Simulation summary

[r2SCAN meta-GGA] RbHgBi (P4/nmm, no. 129): mass density = 7.33 g/cm^3, energy relative to competing phases = 29 meV per atom, E_coh = 1.49 eV/atom, density of states at the Fermi level = 0.41 per eV per atom
[r2SCAN+rVV10] RbFe2Cl2F5 (P4/mbm, no. 127): net magnetic moment μ = 0.0 μB/atom
[derived from the RPA on formation and cohesion (on PBEsol's orbitals)] SnTe2S6 (R-3, no. 148): random-phase approximation (RPA) formation energy E_f normalized per S atom = -0.18 eV
[HSEsol] Cs2LiNbS4 (P-1, no. 2): net magnetic moment μ = 0.0 μB/atom
[r2SCAN meta-GGA] Ti2ReCu2H2 (I4mm, no. 107): net magnetic moment μ = 0.0 μB/atom
[r2SCAN meta-GGA] Sb6O13 (Cm, no. 8): mean atomic volume = 15 Å³/atom
[r2SCAN+rVV10] TiS2 (titanium disulfide) (Ibam, no. 72): formation energy from the elements = -1.2 eV/atom [experimental value: TiS2 (α, P-3m1): formation enthalpy -97.3 kcal/mol (298 K)]
[r2SCAN meta-GGA] Cs2TlSrBr5 (C2/m, no. 12): computed Eg^dir = 4.01 eV
[r2SCAN meta-GGA] Mn3Ni8Al5 (Pm-3m, no. 221): mass density = 6.70 g/cm^3, E_coh = 4.59 eV/atom, density of states at the Fermi level = 0.636 per eV per atom
[rev-vdW-DF2] As2O3 (arsenic trioxide) (R3m, no. 160): net magnetic moment μ = 0.0 μB/atom
[r2SCAN meta-GGA] CoMnVN3 (Cm): net magnetic moment μ = 0.0 μB/atom
[r2SCAN meta-GGA] NaPtBi (P213, no. 198): computed band gap = 0.0 eV
[r2SCAN meta-GGA] NiAl2 (P-62m, no. 189): mass density = 4.76 g/cm^3, E_coh = 4.39 eV/atom, density of states at the Fermi level = 0.36 per eV per atom
[DFT (PBE)] NdNi2O4 (I41/a): mean atomic volume = 12 Å³/atom
[r2SCAN meta-GGA] NaYbLuF6 (P3, no. 143): formation energy from the elements = -4.0 eV/atom
[PBE0] RbAuF4 (I4/mcm): formation energy from the elements = -1.9 eV/atom
[r2SCAN meta-GGA] GdPt2Ga5 (Immm, no. 71): mean atomic volume = 18 Å³/atom
[DD-r2SCANH with spin-orbit coupling] K2Sr(O2)2 (Ibam, no. 72): offset of the lowest direct gap above the band gap computed with DD-r²SCANH = 0.18 eV
[HSE06 hybrid DFT] Cs2KTiF6 (I4/mmm, no. 139): formation energy from the elements = -3.3 eV/atom
[r2SCAN+U] zircon-type scandium vanadate (I41/amd, no. 141): formation energy from the elements = -3.1 eV/atom
[GW (G₀W₀@r2SCAN)] PdCl3 (C2), start: r²SCAN: computed band gap = 0.8 eV
[HSE06 hybrid DFT] Sr(N3)2 (strontium azide) (C2/c, no. 15): computed Eg^dir = 4.48 eV
[HSE06 hybrid DFT] SrMg3TiN4 (Cm, no. 8): computed Eg^dir = 3.52 eV
[r2SCAN meta-GGA] NaRu2As2 (I4/mmm, no. 139): formation energy from the elements = -0.4 eV/atom